Computed values

At the DFT-PBEsol level, La:ZrO₂ in the antipolar Pbca phase, 6.25 cation% La, with compensating V_O on 1.56% of O sites (in-plane cell vectors of the polar phase's (111) plane scaled by +2% biaxial strain, own orientation of lowest energy, one special quasi-random Zr₃₀La₂O₆₃ cell) (remark: not checked against measurements) shows a minimum pseudocubic lattice parameter of 5.099 Å, a b_pc (a_pc ≤ b_pc ≤ c_pc) of 5.147 Å and a longest pseudocubic lattice parameter of 5.312 Å.